First-principles data

HSE06 ΔSCF on r²SCAN+rVV10 geometries gives a surface O atom (bonded to H and Si, and to Ni of the adsorbate; donating an H bond to O; 0.1 Å below the adsorbate-free surface's top heavy atom) beside the adsorbed product of the step O-Ni(acac)* + N2H4 → O-Ni(NHNH2)* + Hacac (earlier: Ni(acac)2 binds at O-H and loses acac as Hacac) on OH-terminated α-cristobalite SiO2(101) bearing 4.9 single Si–OH groups per square nanometer (adsorbed at an areal density of 0.61/nm²) (remark: its lab check passed, but had no case like this; the product may have lower forms) a BE(O 1s) relative to E_vac of the surface prior to adsorption (single-line experimental calibration) of 539.54 eV and an O 1s binding energy shift relative to the substrate peak of 1.58 eV.
PBE0-D3(BJ)/SMD//B3LYP-D4 with 12 explicit outer waters gives the ligand exchange reaction [Ce(H3SiO4)(H2O)7]³⁺ + H3SiO4⁻ → [Ce(H3SiO4)2(H2O)6]²⁺ + H2O in water (ligand, in any protonation state: silicate) (remark: the same calculation in ωB97M-V/SMD missed its lab check; the method's mean absolute error on like measurements is 3.3 log units) a log₁₀ K_bind (25 °C) of 9.8.
LAK on r²SCAN geometries predicts that an O atom (bonded to 2 Ga; 3.21 Å from the defect) at interstitial H (charge +1; as a hydroxyl; nearest metals Ga at 2.4 Å, Ga at 2.7 Å, Ga at 3.1 Å, Ga at 3.3 Å and Ga at 3.3 Å) in non-crystalline Ga2O3 (remark: such values missed their lab check; a learned potential made the glass) has a ¹⁷O quadrupolar coupling constant C_Q of 5.36 MHz.
HSE06 gives tin replacing phosphorus in GaP (charge 0, spin 1/2, about C1 symmetry, nucleus: Sn with 4 Ga at 2.52 to 2.66 Å, part of the defect and with the most spin) (remark: the isotropic part lacks core polarization) a smallest-magnitude principal value of the ¹¹⁹Sn hyperfine tensor of -398 MHz, an A(¹¹⁹Sn) principal value (middle in magnitude) of 556 MHz and a largest-magnitude ¹¹⁹Sn A-tensor principal component of 562 MHz.
PBEsol ΔSCF on r²SCAN+rVV10 geometries gives an Al atom (bonded to 3 Cl, and to 3 Cu of the surface) of intact adsorbed Al2Cl6 on clean Cu(111) surface (adsorbed at an areal density of 1.14/nm²) (remark: its lab check passed, but had no case like this; partly dissociated, with a bond stretched by over 18%; its calibration, in a metal, may not carry over; at best metastable, as a reacted form is lower) an Al 2p3/2 binding energy (referenced to the Fermi level, calibrated to one measured line) of 73.95 eV.
G0W0@ωB97X-D3(BJ)//ωB97X-D3(BJ) gives gaseous Ga(Me-amd) (name: (N,N'-dimethylacetamidinato)gallium) a negative of the energy of occupied level 1 relative to vacuum, counted from the highest, degenerate levels grouped of 7.6 eV.
PBEsol on r²SCAN geometries gives vacancy-assisted molybdenum migration in TiSi (Pnma) (replacing titanium, paired with a titanium vacancy, with b < c < a) (remark: the same calculation in r2SCAN missed its lab check) an activation energy of diffusion at a fixed vacancy concentration of 3.67 eV.
HSE06-D3(BJ)//r²SCAN+rVV10 gives the reaction Sc* + 3 F* + 2 THF(g) → Sc vacancy + ScF3(THF)2(g) at a top Sc atom (originally bonded to 5 F) on ScF3(100) at its fivefold site (1.62 nm² cell) (remark: not checked against measurements; includes a rearrangement of the surface; the vacancy's form may be peculiar to r2SCAN+rVV10) an overall reaction energy per removed atom of 3.48 eV.